Calculated properties

rhombohedral Zr2VAl3 in #166 by MS2 -> density of states within about 0.2 eV of the Fermi level 0.742 states/eV per atom, spin polarisation near the Fermi level -3.85 %, largest spin moment on one atom 1.178 μB